strontium orthoborate (Sr3(BO3)2) (R-3c) | r²SCAN+rVV10 | modulus of rigidity: 32 GPa | tensile modulus: 86 GPa
(001)-oriented Au2BaO2 surface (I41/amd) | r²SCAN | surface energy per unit area: 0.7 J/m^2
RuSF2 (Pc) | r²SCAN+rVV10 | volume: 15 Å3/atom
Fe2TcO5 (P-3c1) | r²SCAN+U | volume: 10 Å3/atom
SrY2ZnO5 (Pna21) | r²SCAN+rVV10 | volume: 13 Å3/atom
Hf2Ti2Pd (I4/mmm), no spin | r²SCAN | volume: 18 Å3/atom
AgAsCu2S4 (I-42m) | derived from AFQMC on cohesion (with the RPA's size correction) | correlation component E_coh^corr of the cohesive energy: 1.98 eV per atom
YMo2N5 (C2/c) | r²SCAN+rVV10 | theoretical band gap: 0.3 eV
FeHf2N5Zr (Cmcm) | r²SCAN | volume: 11 Å3/atom
SrNiHf2O6 (Pm) | r²SCAN+U | theoretical density: 7.67 g cm⁻³ | energy above the lowest-energy combination of other phases: 59 meV/atom
Fe4GaS8 (F-43m) | r²SCAN | theoretical density: 4.15 g cm⁻³ | energy above the lowest-energy combination of other phases: 121 meV/atom | atomisation energy per atom: 3.94 eV per atom | density of states at the Fermi level: 0.32 per eV per atom
CuMoS2 (P-3) | r²SCAN+rVV10 | formation enthalpy: -0.7 eV per atom
GeNb3V2 (Cmmm) | r²SCAN | total magnetic moment per atom: 0.0 μ_B/atom
(11-20)-oriented Cs7S12Sc4V surface (P3m1) | r²SCAN | surface energy per unit area: 0.2 J/m^2
B4Mg5 (Immm) | r²SCAN | theoretical density: 2.27 g cm⁻³ | energy above the lowest-energy combination of other phases: 139 meV/atom | atomisation energy per atom: 3.68 eV per atom | density of states at the Fermi level: 0.22 per eV per atom
As4Se12W3 (P31m) | HSE | theoretical band gap: 0.9 eV
SnGe2Sb (Imma) | r²SCAN | formation enthalpy: 0.1 eV per atom
Na5O4Ru (C2/m) | r²SCAN | total magnetic moment per atom: 0.0 μ_B/atom
(20-1)-oriented B12C2Si surface (Cm) | r²SCAN | surface energy per unit area: 2.5 J/m^2
CrS2Se6Ti3 (Cm) | r²SCAN+rVV10 | volume: 21 Å3/atom
CuNiHfO4 (P1) | r²SCAN+U | total magnetic moment per atom: 0.0 μ_B/atom
(312)-oriented BiNb6W surface (Pm-3) | r²SCAN | work function: 3.8 eV
Mg5Se3 (P4/nmm) | r²SCAN+rVV10 | formation enthalpy: -1.1 eV per atom
MgTeTi (P3) | r²SCAN+rVV10 | formation enthalpy: -0.5 eV per atom
N4WZr2 (Cm) | r²SCAN | formation enthalpy: -1.3 eV per atom
MoO7SbY (P21/m) | r²SCAN+rVV10 | volume: 16 Å3/atom
FePt2 (I4/mmm) | PBEsol+DMFT at 600 K with a fixed double counting, paramagnetic | theoretical paramagnetic-phase band gap from dynamical mean-field theory: 0.0 eV | maximum root-mean-square z component of the instantaneous local moment in DMFT: 2.88 μB | DMFT long-time local moment along one axis in the paramagnetic state, maximum over sites: 2.67 μB
ZnAl2Si2 (Pmma) | r²SCAN | theoretical density: 3.36 g cm⁻³ | energy above the lowest-energy combination of other phases: 34 meV/atom | atomisation energy per atom: 3.56 eV per atom | density of states at the Fermi level: 0.21 per eV per atom
NbP5Ti3 (P21/m) | r²SCAN+rVV10 | theoretical density: 4.72 g cm⁻³ | energy above the lowest-energy combination of other phases: 76 meV/atom | atomisation energy per atom: 5.44 eV per atom | density of states at the Fermi level: 0.38 per eV per atom
HoMnPS (Pmn21) | r²SCAN+rVV10 | volume: 22 Å3/atom
AlCa3Sb4Sc (P-43n) | r²SCAN | volume: 29 Å3/atom
CrF8Ti (P41212) | r²SCAN+U+rVV10 (remark: the magnetic order is undecided) | total magnetic moment per atom: 0.2 μ_B/atom